Formula & Case & Method & Remark & Optical ionization energy (vertical) for electron detrapping from charge -1 [eV] & Vertical PL energy, valence band hole captured by the defect at q = -1 [eV] \\
\hline
hexagonal gallium nitride & complex formed by a lithium-for-gallium substitution and a zinc-for-gallium substitution, total magnetization (μB): 1 for q = 0, 2 for q = -1, metastable minimum for q = -1 & r²SCAN & the spin is unsure; such energies were too low in their lab check & 1.08 & 1.28 \\